| crystal | space group | system | theory | remark | result |
|---|---|---|---|---|---|
| Mg4Cu | P4/mbm | (001) surface | r2SCAN | on the second side of (001), next to Mg | barrier to splitting gaseous H2 in r2SCAN 0.78 eV; transition-state energy for splitting H2 in r2SCAN 0.78 eV; energy of H2's fragments side by side in r2SCAN -0.35 eV |
| Gd₃YO₆ | R3̄, #148 | - | HSE06 | - | computed band gap 5.55 eV |